Calculated properties

Formula & Space group & System & Theory & Remark & Result \\
\hline
Mg$_3$RuO$_6$ & R$\bar{3}$ & - & DFT-r2SCAN & - & near-Fermi-level density of states (DOS, window half-width ≈ 0.4 eV) 0.289 states/eV per atom; spin polarization near the Fermi level 98.64 %; highest spin magnetic moment among all atomic sites 1.403 Bohr magnetons \\
GaP & P4$_2$/mnm & $\mathrm{N_{P}}$, sublattice concentration 1/16 & DFT-PBEsol & - & substitution energy E$_{sub}$ 0.56 eV \\
BaNiGa2 & R-3m & (11-20) surface, 10.4 Å film & r2SCAN-L & doubtful: it includes the strain energy of another functional's geometry & surface energy γ 0.78 J/m2 \\
SrTl & Pm$\bar{3}$m & (1 1 0) surface, 17.0 Å thick & PBEsol+D3(BJ) & - & WF 3.05 eV \\
Mn$_2$Fe$_2$CoPd$_2$Ni & Fmmm & - & DFT-PBEsol & - & ρ 9.197 g/cm³; mean nearest-neighbor separation 2.556 Å; lattice parameter along the a axis 6.974 Å; b-axis lattice constant 7.474 Å; unit-cell parameter c 7.649 Å; mean nearest-neighbour (NN) distance of iron for a coordination number of 12 2.606 Å \\
Pt2TeSe & P-6m2 & - & DFT-r2SCAN & - & near-Fermi-level density of states (DOS, window half-width ≈ 0.4 eV) 0.540 states/eV per atom; E$_{mix}$ (ref. PtTe and PtSe, both P63/mmc) -2.272 meV atom⁻¹ \\
Li$_2$PdBr$_6$ & P$\bar{3}$1m & - & HSE06+D3 & - & lattice parameter along the a axis 6.514 Å; unit-cell parameter c 6.429 Å; ρ 4.215 g/cm³; mean nearest-neighbor separation 2.515 Å; avg. interlayer spacing 6.429 Å \\
Nb$_5$Se$_2$ & I4/mmm & - & HSE06+D3(BJ) & - & calculated electronic band gap 0.00 eV \\